Calculated properties

1. H⁻ production by DEA to gas-phase HCS with CS as the neutral fragment: CCSD(T)//ωB97X-D3(BJ) (remark: not checked against measurements) thermodynamic energy threshold E_thr at 0 K 1.39 eV
2. neutral H-loss channel leading to rearranged Al(OH₂)⁻ in gas-phase DEA to AlH(OH₂): ωB97M-V//ωB97X-D3(BJ) (remark: not checked against measurements; a structure keeps a stray imaginary mode) thermodynamic energy threshold E_thr at 0 K 0.36 eV
3. the gas-phase ion-pair formation e⁻ + WOF4 → WF4⁺ + O⁻ + e⁻: ωB97M-V//ωB97X-D3(BJ) (remark: not checked against measurements; unsure, as CCSD(T) disagrees) thermodynamic energy threshold E_thr at 0 K 14.47 eV
4. Ga(AsH₃) + H⁺ + 2e⁻ channel in the electron ionization of gas-phase GaH(AsH₃): B2GP-PLYP-D3(BJ)//ωB97X-D3(BJ) (remark: not checked against measurements) thermodynamic energy threshold E_thr at 0 K 16.31 eV